Q: What does r2SCAN+rVV10 give for Ra6Pt2TlBi in Pmc21?
A: The bulk modulus B_0 is 25 GPa.